Calculated properties

[GFN1-xTB (tight binding)] ordered Si₀.₅Ge₀.₅ in No. 44, pressure: 0.5 GPa: V/N = 24.1 Å^3/atom
[r2SCAN] La3ZnCd2 in P4/mmm: formation enthalpy = -0.36 eV per atom